Calculations on an As-for-Se substitution (site 1 of 3) in Pb₄Sn₃S₄Se₃ (Cm) (1/9 substitution) with TASK yield a calculated width of the largest electronic gap close to E_F of 0.432 eV and a calculated occupied-unoccupied gap of 0.000 eV.